Q: What does DFT (PBEsol) give for Pb4ZnS3Se2 [I4mm, No. 107]?
A: The volume is 25.1 Å³/atom.

Task: estimate the r2SCAN+SOC result for MgAl2SeSTe2 [P1, No. 1].
Answer: volume 28.3 Å³/atom

Q: What does MACE-MPA-0+D3(BJ) (machine-learned potential) give for V2W2O11 [R-3m, No. 166]?
A: The volume is 14.7 Å³/atom.

Task: estimate the PET-MAD-S 1.6 (machine-learned potential) result for TlCaRhI6 [P312, No. 149].
Answer: volume 41.4 Å³/atom